compound; case; functional; remark; result
bixbyite In2O3; Os incorporated on the In sublattice, In sublattice position coordinated by 6 O atoms, mean separation 2.19 Å, total spin magnetization 2 μB (charge state +3), 3 μB (charge state +2), metastable state of the +2 defect; HSE06; such barriers missed their lab check, and real ones can be far lower; Marcus capture barrier (electron capture at charge +3) 0.08 eV
antiferrodistortive TiSrO3; Cd incorporated on the Ti sublattice, N↑ − N↓ equivalent to 1 μB at q = -1 and 0 μB at q = -2; HSE06; "one charge is never the lowest (negative U); depends on the cell's size; may include a distortion of the host itself; from an extrapolated curve; such barriers missed their lab check, and real ones can be far lower"; "Marcus capture barrier (electron capture at charge -1) 0.40 eV; classical capture barrier from the configuration-coordinate curves (hole capture at charge -2) 0.15 eV; Marcus capture barrier (hole capture at charge -2) 0.16 eV"